DFT results

AlN in the layered hexagonal phase constrained flat, with anion-site O at 6.25% and compensating cation vacancies at 2.08% of cation sites (clamped to the wurtzite phase's (0001) plane at -3% biaxial strain, Al47N45O3 cell) was studied in DFT-r2SCAN (remark: not checked against measurements), where its relative energy with respect to the wurtzite film equals 655.1 meV per formula unit.
Within ωB97M-V/C-PCM//B3LYP-D4, the aqueous cleavage of the Si-N bond of SiF3-N(CH3)2 (a cluster model of SiCN) by HF (3 further explicit waters, etchant at 1 mol/L, associative path) (remark: this method missed its lab check) is found to have a G(reactant complex) − G(separated reactants) at 25 °C of 36.0 kJ/mol, a ΔG‡(TS1) vs. separated reactants (Si–F formation + H transfer, 25 °C) of 52.9 kJ/mol, a Gibbs free energy at 25 °C of adduct intermediate Int1 referenced to the infinitely separated reactants of 28.0 kJ/mol, a Gibbs energy ΔG of the 2nd intermediate (addition complex) relative to the infinitely separated reactants at 25 °C of -62.6 kJ/mol, a G(TS3, Si-O forming) − G(separated reactants) at 25 °C of -50.3 kJ/mol and an Int3 adduct free energy vs. free reactants (25 °C) of -78.4 kJ/mol.
An O atom (bonded to 1 In and 2 Ga at 1.88 to 2.11 Å) in amorphous indium gallium oxide with an atomic In:Ga ratio of 3:1 (pristine, quenched model 6) was studied in LAK on r2SCAN geometries (remark: such values missed their lab check; a learned potential made the glass), where its ¹⁷O QCC (C_Q) equals 2.69 MHz.
Within BEEF-vdW on rev-vdW-DF2 geometries, an ordered monolayer of the amine C10H6F17N (R-NH2 → RNH2*, R = 1H,1H,2H,2H-perfluorodecyl) on clean Ni(111) (remark: this kind of calculation missed its lab check) is found to have an energetically most favorable coverage on a per-molecule basis (out of 2.4, 2.75 and 3.21) of 2.40 molecules/nm².